BaHI (P4/nmm), at 300 K by r2SCAN+rVV10 -> median phonon MFP for thermal transport 12 nm, median speed of heat-carrying phonons 1.5 km/s, median relaxation time of heat-carrying phonons 9.1 ps
MgGaAlO₄ (P4₁22, no. 91), at T = 300 K by r2SCAN meta-GGA -> median phonon MFP for thermal transport 230 nm, median speed of heat-carrying phonons 5.2 km/s, median relaxation time of heat-carrying phonons 35 ps
Ba2V2O7 (P-1), at 600 K by r2SCAN meta-GGA -> median phonon MFP for thermal transport 5.1 nm, median speed of heat-carrying phonons 1.9 km/s, median relaxation time of heat-carrying phonons 2.1 ps
KZnAs (P63/mmc), at 300 K by r2SCAN+rVV10 -> median phonon MFP for thermal transport 27 nm, median speed of heat-carrying phonons 2.6 km/s, median relaxation time of heat-carrying phonons 9.5 ps
scottyite (BaCu₂Si₂O₇), at T = 600 K by r2SCAN meta-GGA -> median phonon MFP for thermal transport 11 nm, median speed of heat-carrying phonons 2.6 km/s, median relaxation time of heat-carrying phonons 3.5 ps
BiMnS₂Cl (Pnma, no. 62), at T = 300 K by r2SCAN meta-GGA -> median phonon MFP for thermal transport 19 nm, median speed of heat-carrying phonons 1.7 km/s, median relaxation time of heat-carrying phonons 12 ps
ZnSiAs₂ (R3m, no. 160), at T = 600 K by r2SCAN meta-GGA -> median phonon MFP for thermal transport 64 nm, median speed of heat-carrying phonons 2.6 km/s, median relaxation time of heat-carrying phonons 25 ps
CaFe2O4-type BaDy₂S₄, at T = 300 K by r2SCAN+rVV10 -> median phonon MFP for thermal transport 45 nm, median speed of heat-carrying phonons 2.3 km/s, median relaxation time of heat-carrying phonons 18 ps